{"compound": "product complex for the gas-phase ligand-exchange reaction MoO2F2 + SiH(CH3)3 → MoH(O)2F + SiF(CH3)3", "system": "singlet", "method": "ωB97X-D3(BJ)", "Mo-F distance (bond that the reaction breaks) [Å]": 2.44, "Mo-F Mayer bond order (bond that the reaction breaks)": 0.15, "Si-H distance (bond that the reaction breaks) [Å]": 4.01, "Si-H Mayer bond order (bond that the reaction breaks)": 0.00, "Mo-H distance (bond that the reaction forms) [Å]": 1.70, "Mo-H Mayer bond order (bond that the reaction forms)": 0.95}
{"compound": "initial complex formed between MoF5 and CH3OH in the gas phase before protolytic cleavage to Mo(CH3O)F4 and HF", "system": "doublet", "method": "ωB97X-D3(BJ)", "Mo-F distance (bond that the reaction breaks) [Å]": 1.88, "Mo-F Mayer bond order (bond that the reaction breaks)": 0.86, "H-O distance (bond that the reaction breaks) [Å]": 0.97, "H-O Mayer bond order (bond that the reaction breaks)": 0.93, "Mo-O distance (bond that the reaction forms) [Å]": 2.19, "Mo-O Mayer bond order (bond that the reaction forms)": 0.38}